Calculations on Sn on the Ni site at the coincidence interface between NiAl(110) and O-terminated α-quartz SiO2(0001) (solute on the most open Ni site, one per 1.74 nm², 15:8 cell match, 30° rotation, SiO2 strain 2.9% and 0.8%) with DFT-r2SCAN (remark: not checked against measurements; an idealized interface, with no sites tried inside the SiO2; the partner has distorted) yield a solute segregation energy, referenced to a substitutional site in bulk NiAl (negative values favour segregation) of -3.25 eV. Calculations on Si replacing Ni at the metastable variant of the coincidence interface between NiAl(110) and wurtzite AlN(000-1) with N termination (interfacial solute density of one atom per 0.93 nm², 8:11 surface cells in coincidence at 12.4°, AlN side strained by 3.7% and -2.7%) with RPBE (remark: not checked against measurements; an idealized interface, with no sites tried inside the AlN; the clean interface may be only metastable) yield an E_seg at the most stable segregation site, relative to a substitutional site in bulk NiAl (negative if bound) of -2.36 eV.